crystal & space group & method & remark & mixing energy relative to SnSiO$_4$ and SnTiO$_4$ in the Pmn21 structure [meV per atom] \\
\hline
Sn$_2$TiSiO$_8$ & Pm, No. 6 & MACE-MPA-0 (machine-learned potential) & doubtful: the cell and its end members may not have kept one structure & 6.210 \\